Q: What does DFT (r2SCAN) give for SrZnV2O7 in P21/c?
A: The polaron-renormalized electron effective mass is 14 m_e.

Q: What does DFT (r2SCAN) give for SiB3 in Imma?
A: The polaron-renormalized electron effective mass is 0.58 m_e.

Task: estimate the DFT (r2SCAN) result for Sr3Al2WO9 in P-3m1.
Answer: polaron-renormalized electron effective mass 3.3 m_e and polaron-renormalised hole mass 4.1 m_e

Task: estimate the r2SCAN+rVV10 and r2SCAN result for Al2BiAs in I-42d.
Answer: polaron-renormalized electron effective mass 0.12 m_e and polaron-renormalised hole mass 0.38 m_e